DFT results

* 4H-SiC, C_{i}-P_{Si} associate, 4H polytype, charge 0, spin 1/2, on the hexagonal site of Si, about Cs symmetry, nucleus: C with 1 C at 1.40 Å and 3 Si at 1.83 to 1.88 Å, 1.4 Å from the atom with the most spin: HSE06 A_iso(¹³C) -4.73 MHz, dipolar part of the ¹³C hyperfine interaction, (A∥ − A_iso)/2 12.2 MHz, ∫(ρ↑ − ρ↓) dV over the atom's Voronoi cell 0.122 electrons, net s-electron spin within the atom's projector augmented-wave sphere 0.001 electrons, Np↑ − Np↓ in the atom's PAW sphere 0.055 electrons